According to r2SCAN meta-GGA, fluorite-type CoSi2 [Fm-3m] (remark: doubtful) has a density of states within about 0.4 eV of the Fermi level of 0.299 states/eV per atom.
According to r2SCAN meta-GGA, ordered Zr0.5Ti2.5O [Imm2] (remark: doubtful: the cells may differ in a second way, such as a distortion that only some of them made, so their differences needn't come from the stated change) has a density of states within about 0.4 eV of the Fermi level of 0.556 states/eV per atom and a highest zone-centre vibration of the computed cell of 601.8 cm⁻¹.
At the HSE12 level, Zr3V3C5N [P4/mmm] shows a density of states within about 0.4 eV of the Fermi level of 0.198 states/eV per atom and a largest spin moment on one atom of 1.247 μB.
According to GGA-PBEsol, YSnSb2 [P4/mmm] has a density of states within about 0.4 eV of the Fermi level of 0.504 states/eV per atom and a highest zone-centre vibration of the computed cell of 180.6 cm⁻¹.
According to r2SCAN meta-GGA, NbAgCoNi3 [R3m] has a density of states within about 0.4 eV of the Fermi level of 0.828 states/eV per atom, a shear modulus (Hill average) of 103.7 GPa, a Young's modulus (Hill average) of 268.9 GPa, a highest zone-centre vibration of the computed cell of 398.4 cm⁻¹, an energy of mixing from NbAgCo4 and NbAgNi4 in the F-43m structure of 46.05 meV/atom and a Poisson's ratio (Hill average) of 0.297.
At the r2SCAN meta-GGA level, TiMnIr8 [P4/m] shows a density of states within about 0.4 eV of the Fermi level of 0.692 states/eV per atom, a spin polarisation near the Fermi level of 12.84 %, a highest zone-centre vibration of the computed cell of 254.6 cm⁻¹, a largest spin moment on one atom of 3.667 μB and an energy of mixing from MnIr4 and TiIr4 in the I4/m structure of -12.76 meV/atom.
At the DFT-LDA level, AuMg3Zn2 [Amm2] shows a density of states within about 0.4 eV of the Fermi level of 0.234 states/eV per atom.
According to rMS-RPBEl, VMo2P3 [R32] has a density of states within about 0.4 eV of the Fermi level of 0.500 states/eV per atom and an energy of mixing from MoP and VP in the P-6m2 structure of -8.490 meV/atom.